monoclinic hafnium aluminum germanide Hf4AlGe7 [C2]
functional: MS-PBEl
average DOS within approximately ±0.4 eV of the Fermi level: 0.228 states/eV per atom

MnAu2Al [P4/mmm]
functional: PBEsol
remark: not the ground state; doubtful: it relaxed to a cell whose proportions differ from the given one's by over 8%
average DOS within approximately ±0.4 eV of the Fermi level: 0.570 states/eV per atom
spin polarization P close to the Fermi level: -38.27 %
highest spin moment of any atom: 3.729 Bohr magnetons

monoclinic niobium molybdenum sulfide NbMo3S8 [Cm]
functional: r2SCAN+D3(BJ)
average DOS within approximately ±0.4 eV of the Fermi level: 0.280 states/eV per atom

orthorhombic Ba-In-Ga compound Ba2InGa3 [Fmmm], neutral indium on the gallium site (In_Ga) (site 1 of 2), calculated in a cell of 24 atoms
functional: PBEsol
average DOS within approximately ±0.4 eV of the Fermi level: 0.654 states/eV per atom

tetragonal calcium platinum nickel germanide Ca2Pt4NiGe3 [P-4m2], neutral germanium on the platinum site (Ge_Pt) (site 3 of 3), calculated in a cell of 30 atoms
functional: r2SCAN
average DOS within approximately ±0.4 eV of the Fermi level: 0.558 states/eV per atom

hexagonal Sr-Au compound Sr7Au3 [P6_3mc], barium at the strontium position (Ba_Sr) (site 1 of 3), with 3.57% barium
functional: HSEsol
average DOS within approximately ±0.4 eV of the Fermi level: 0.650 states/eV per atom

monoclinic La-Ir-Al-Ga compound La2Ir2Al2Ga [C2/m]
functional: optB88-vdW
average DOS within approximately ±0.4 eV of the Fermi level: 0.631 states/eV per atom
mixing enthalpy with respect to C2/m La2Ir2Al3 and C2/m La2Ir2Ga3: 7.869 meV per atom

trigonal ruthenium aluminum silicide RuAl6Si2 [P31m], neutral silicon vacancy (V_Si), calculated in a cell of 27 atoms
functional: HSE06
average DOS within approximately ±0.4 eV of the Fermi level: 0.291 states/eV per atom

NbCo4Ag [F-43m]
functional: r2SCAN+rVV10
average DOS within approximately ±0.4 eV of the Fermi level: 0.973 states/eV per atom
spin polarization P close to the Fermi level: -49.52 %
highest spin moment of any atom: 1.758 Bohr magnetons

CaY2Au2CuIn3 [Cm], Pd substituting for Au, 1 in 6
functional: PBEsol
average DOS within approximately ±0.4 eV of the Fermi level: 0.491 states/eV per atom

hexagonal magnesium ruthenium arsenide MgRu6As4 [P-6m2], neutral magnesium on the ruthenium site (Mg_Ru) (4-fold site), calculated in a cell of 33 atoms
functional: HISS
average DOS within approximately ±0.4 eV of the Fermi level: 0.324 states/eV per atom

trigonal NbW3Se7Te [P3m1], iodine at the selenium position (I_Se) (site 4 of 7), 1 out of 21
functional: GFN1-xTB (tight binding)
average DOS within approximately ±0.4 eV of the Fermi level: 0.320 states/eV per atom